[r²SCAN] WRu (space group P4/mmm): bulk elastic modulus = 326 GPa
[r²SCAN] MgGa2GeN4 (space group I-42m): bulk elastic modulus = 181 GPa
[r2SCAN+U] copper monoxide (space group P-1): bulk elastic modulus = 132 GPa
[r²SCAN] ScOs2 (space group P63/mmc): bulk elastic modulus = 252 GPa